Computed values

amorphous HfO2 surface bearing 6.7 OH groups per nm², tetraisopropoxohafnium adsorbed on a full inhibitor layer of bis(dimethylamino)dimethylsilane (bound by SiMe2(NMe2)2 + H* → SiC4H12N* + C2H7N; 1.7 per nm²), less one molecule per cell,, 1.19 nm² supercell by transition-state theory on ωB97M-V//r2SCAN+rVV10 (remark: not checked against measurements; crowded by its periodic images; one patch of a glass that a learned potential made; with estimated vibrations) => Arrhenius activation energy of molecular desorption (250 °C) 1.88 eV, log10 of the rate constant of molecular desorption in s⁻¹ (150 °C) 1.4, log10 of the rate constant of molecular desorption in s⁻¹ (250 °C) 5.7, log10 of the rate constant of molecular desorption in s⁻¹ (350 °C) 8.6